Simulation summary

We ran transition-state theory on optB88-vdW//r2SCAN+rVV10 (no better than guessing on published processes) on the initial uptake of MoO2Cl2 after the inhibitor 1,2,4-triazole (100 Pa; a full layer wherever it stays) on bare TiN(100) versus amorphous Al2O3 with 7.2 OH per nm² (precursor at 10 Pa) (remark: r2SCAN+rVV10 missed its lab check on sticking probabilities; first steps on ideal surfaces, not a film's selectivity; one patch of a glass that a learned potential made; the slab has a lower form; this approach missed its lab check on selectivity) and found that its decades of uptake selectivity, TiN(100) over Al₂O₃, at 250 °C is -14.3.